First-principles data

scheelite-type SrMoO4 (I41/a); DD-RSH-CAM with spin-orbit coupling; computed energy band gap 7.0 eV
HfBe8Sn7As16 (I-4); r2SCANh; computed energy band gap 1.4 eV
Tb3ThC2 (R-3m); vdW-DF3-opt2 (remark: 4f levels left out); computed energy band gap 0.0 eV
CdIn4As4Se (R3m), start: HSE06; GW (G0W0@HSE06); computed energy band gap 0.4 eV
zinc beryllium telluride Zn$_{3}$BeTe$_{4}$ (P$\bar{4}$3m, #215); DD-r2SCANH with spin-orbit coupling; computed energy band gap 2.7 eV
BST50 (I4mm, #107); HSE06; computed energy band gap 3.3 eV; vs lab value: Ba0.5Sr0.5TiO3 (alloy, Pm-3m): optical gap = 3.96 eV (film)
FeGeLiO$_{4}$ (R3, #146); HSE06; computed energy band gap 4.6 eV
barium zinc arsenide Ba$_{2}$ZnAs$_{2}$ (Ibam, #72); G0W0 with spin-orbit coupling; computed energy band gap 1.3 eV
Na16Pt7ZrH16F64 (C2/m); HSE06; computed energy band gap 4.8 eV
barium zincate (P3$_{1}$21, #152), start: r²SCAN; GW (G0W0@r2SCAN); computed energy band gap 4.4 eV
magnesium rhodium phosphide Mg$_{2}$Rh$_{3}$P (P4$_{1}$32, #213), spin-paired calculation; r2SCAN; computed energy band gap 0.0 eV
actinium iridium oxide Ac$_{6}$IrO$_{12}$ (R$\bar{3}$, #148); r2SCAN; computed energy band gap 1.2 eV